[vdW-DF3-opt1] CaRhZn in Pnma, (010) surface, 13.1 Å film: density of electronic states g(E) within roughly 0.2 eV on either side of the Fermi level = 0.441 states/eV per atom
[PBEsol] monoclinic AlPd8Fe2 in C2/m, (001) surface plane, thickness t = 17.4 Å: density of electronic states g(E) within roughly 0.2 eV on either side of the Fermi level = 0.725 states/eV per atom, spin polarization ratio near the Fermi energy = -45.03 %, maximum spin magnetic moment on a single atom = 3.336 Bohr magnetons
[r2SCAN+SOC] rhombohedral AuPdPt2Mg4 in R-3m, (10-10) surface plane, thickness t = 5.2 Å: density of electronic states g(E) within roughly 0.2 eV on either side of the Fermi level = 0.321 states/eV per atom
[PBEsol] Mg4In3Ga2 in C2/m, (100) surface, 9.2 Å film (remark: doubtful): density of electronic states g(E) within roughly 0.2 eV on either side of the Fermi level = 0.481 states/eV per atom
[HSE06] orthorhombic InPt4 in Imma, (001) surface plane, thickness t = 6.9 Å: density of electronic states g(E) within roughly 0.2 eV on either side of the Fermi level = 0.632 states/eV per atom
[mBEEF] tetragonal AgAu4Pd4 in I4/mmm: density of electronic states g(E) within roughly 0.2 eV on either side of the Fermi level = 0.608 states/eV per atom
[SCAN+rVV10] CdSn4Se5 in I4/mmm: density of electronic states g(E) within roughly 0.2 eV on either side of the Fermi level = 0.033 states/eV per atom
[PBEsol] tetragonal AlPtCoIr in P4mm, (110) surface plane, thickness t = 3.9 Å: density of electronic states g(E) within roughly 0.2 eV on either side of the Fermi level = 0.995 states/eV per atom, maximum spin magnetic moment on a single atom = 1.834 Bohr magnetons
[vdW-DF3-opt1] Mg4Zr5 in I4/mmm, (100) surface, 9.4 Å film: density of electronic states g(E) within roughly 0.2 eV on either side of the Fermi level = 1.241 states/eV per atom
[PBEsol] tetragonal PdHf4 in I4/mmm, (110) surface plane, thickness t = 6.8 Å: density of electronic states g(E) within roughly 0.2 eV on either side of the Fermi level = 1.216 states/eV per atom
[r2SCAN] orthorhombic Al2Fe3 in Fdd2: density of electronic states g(E) within roughly 0.2 eV on either side of the Fermi level = 0.522 states/eV per atom, spin polarization ratio near the Fermi energy = -51.68 %, maximum spin magnetic moment on a single atom = 2.486 Bohr magnetons
[vdW-DF-C09] orthorhombic NiTaTe2 in Pmna, nanosheet, 2-layer: density of electronic states g(E) within roughly 0.2 eV on either side of the Fermi level = 0.494 states/eV per atom
[HISS] B11 AgTi in P4/nmm, (101) surface plane, thickness t = 5.4 Å (remark: doubtful): density of electronic states g(E) within roughly 0.2 eV on either side of the Fermi level = 0.884 states/eV per atom
[PBEsol] tetragonal CuNiZr4 in I422: density of electronic states g(E) within roughly 0.2 eV on either side of the Fermi level = 1.038 states/eV per atom
[optB86b-vdW] Sr2CaMg3, (110) film, about 9 Å thick (on the ordered crystal's own axes): density of electronic states g(E) within roughly 0.2 eV on either side of the Fermi level = 1.028 states/eV per atom
[rMS-RPBEl] Ga4Ta2Sc, slab model of the (101) surface, thickness ≈ 13 Å, indices referred to the ordered cell: density of electronic states g(E) within roughly 0.2 eV on either side of the Fermi level = 0.568 states/eV per atom
[r2SCAN+SOC] tetragonal Ga2Ca2Sr in I4/mmm, (100) surface plane, thickness t = 7.3 Å: density of electronic states g(E) within roughly 0.2 eV on either side of the Fermi level = 0.775 states/eV per atom
[rVV10] rhombohedral TaSe2 in R-3m, nanosheet, 4-layer: density of electronic states g(E) within roughly 0.2 eV on either side of the Fermi level = 0.587 states/eV per atom
[PBEsol] orthorhombic Al4CuPdY2 in Amm2: density of electronic states g(E) within roughly 0.2 eV on either side of the Fermi level = 0.303 states/eV per atom, polycrystalline shear modulus in the Voigt-Reuss-Hill approximation = 59.69 GPa, polycrystalline Young's modulus (Hill) = 148.8 GPa, isotropic Poisson ratio (VRH) = 0.246, v_L (polycrystal) = 5.829 km/s, transverse wave speed c_T in a polycrystalline solid = 3.381 km/s
[PBEsol] Pd2Au3Sn2 in C2/m, (010) surface, 7.0 Å film (remark: doubtful): density of electronic states g(E) within roughly 0.2 eV on either side of the Fermi level = 0.419 states/eV per atom
[r2SCAN+SOC] hexagonal ordered Ta1.5Nb0.5CN in P-6m2, (11-20) surface plane, thickness t = 4.5 Å: density of electronic states g(E) within roughly 0.2 eV on either side of the Fermi level = 0.674 states/eV per atom
[HSEsol] tetragonal RhIrW2 in I4/mmm, (100) surface plane, thickness t = 9.7 Å: density of electronic states g(E) within roughly 0.2 eV on either side of the Fermi level = 0.557 states/eV per atom
[PBEsol] rhombohedral SnIn3Au3 in R-3, (0001) surface plane, thickness t = 11.3 Å: density of electronic states g(E) within roughly 0.2 eV on either side of the Fermi level = 0.501 states/eV per atom
[HISS] Al2Ga2Mn3, slab model of the (100) surface, thickness ≈ 8 Å, indices referred to the ordered cell: density of electronic states g(E) within roughly 0.2 eV on either side of the Fermi level = 0.389 states/eV per atom, spin polarization ratio near the Fermi energy = -25.89 %, maximum spin magnetic moment on a single atom = 4.025 Bohr magnetons